Mo5Cr4 (I4/mmm), (321) surface, no spin by LDA -> γ$_{surf}$ 3.42 J/m²
Y2Pd5Ga5 (Pmmm), (120) surface by r²SCAN -> γ$_{surf}$ 1.27 J/m²
Sn$_{4}$Ca$_{3}$SrO$_{12}$ (001) surface (Pm) by r²SCAN -> γ$_{surf}$ 1.48 J/m²
Li3V6O16 (Pm), (10-4) surface by r²SCAN -> γ$_{surf}$ 0.51 J/m²
WCo (P63/mmc), (10-10) surface, no spin by GGA-PBEsol -> γ$_{surf}$ 3.46 J/m²
Pd$_{4}$LaAs$_{2}$ (210) surface (P4$_{2}$/mnm) by r²SCAN -> γ$_{surf}$ 1.18 J/m²
Ti$_{6}$N (11$\bar{2}$2) surface (P$\bar{3}$1c) by r²SCAN -> γ$_{surf}$ 2.37 J/m²
FeV$_{2}$Ge (031) surface (Ama2) by r²SCAN -> γ$_{surf}$ 2.26 J/m²
spinel ZnFe2O4 (Fd-3m), (100) surface by r²SCAN (remark: may be polar) -> γ$_{surf}$ 1.19 J/m²
Al$_{10}$Ge$_{2}$O$_{19}$ (021) surface (Cmc2$_{1}$) by r²SCAN (remark: may be polar) -> γ$_{surf}$ 1.46 J/m²
t-HfO$_{2}$ (001) surface by r²SCAN -> γ$_{surf}$ 1.42 J/m²
GaBa$_{3}$N$_{3}$ (20$\bar{2}$1) surface (P6$_{3}$/m) by r²SCAN -> γ$_{surf}$ 0.53 J/m²